Formula; Space group; Method; Result
molybdenum dinitride (MoN2); Fd-3m; r2SCAN+rVV10; "volumetric mass density 2.70 g/cc; signed distance to the hull of all other phases (positive above) 428 meV/atom; cohesive energy of the solid 5.25 eV atom⁻¹"
Al3MoZr2; R-3m; r2SCAN meta-GGA; "volumetric mass density 5.56 g/cc; signed distance to the hull of all other phases (positive above) 22 meV/atom; cohesive energy of the solid 5.11 eV atom⁻¹; DOS(EF) 0.69 per eV per atom"